GaNa2BO4 (space group I-4) by DFT-PBEsol => Debye temperature from elastic wave velocities 548.1 K
manganese iridium nitride (Mn2IrN) (space group P-6m2) by DFT-PBEsol => Debye temperature from elastic wave velocities 585.2 K
cesium rubidium vanadium nitride (CsRbV2N4) (space group F-43m) by vdW-DF-cx => Debye temperature from elastic wave velocities 393.3 K
AlScGa3InN6 (space group R3) by PET-OMat-S (machine-learned potential) => Debye temperature from elastic wave velocities 543.3 K